Within transition-state theory on optB88-vdW//r²SCAN+rVV10, the reaction O-H* + HfCl4 → O-HfCl3* + HCl at a full inhibitor layer of (dimethylamino)trimethylsilane (bound by SiMe3(NMe2) + H* → SiC3H9* + C2H7N; 2.7 per nm²), less one molecule per cell, on amorphous Al$_2$O$_3$ with 7.2×10¹⁴ OH/cm² (cell footprint 1.11 nm², gas pressure set to 10 Pa) (remark: not checked against measurements; one patch of a glass that a learned potential made; the slab has a lower form; with estimated vibrations) is found to have a log10(r$_{net}$ / s⁻¹) per site at 150 °C, competing reactions neglected of 2.6, a log10(r$_{net}$ / s⁻¹) per site at 250 °C, competing reactions neglected of 4.0 and a log10(r$_{net}$ / s⁻¹) per site at 350 °C, competing reactions neglected of 4.1.

Within transition-state theory on rev-vdW-DF2//r²SCAN+rVV10, the reaction [C2H3O2]* + HfCp(NMe2)3 → NMe2* + [C2H3O2]Hf(C5H5)(NMe2)2* (HfCp(NMe2)3 = (cyclopentadienyl)tris(dimethylamido)hafnium) at a full inhibitor layer of acetic acid (bound by AcOH → C2H3O2* + ½ H2; 7.6 per nm²), less one molecule per cell, on clean Ru(0001) surface (cell footprint 1.57 nm², gas pressure set to 10 Pa) (remark: not checked against measurements; from a constrained structure, not a true saddle; the final products' energy is unknown; with estimated vibrations) is found to have a log10(r$_{net}$ / s⁻¹) per site at 150 °C, competing reactions neglected of -49.4, a log10(r$_{net}$ / s⁻¹) per site at 250 °C, competing reactions neglected of -41.3 and a log10(r$_{net}$ / s⁻¹) per site at 350 °C, competing reactions neglected of -35.8.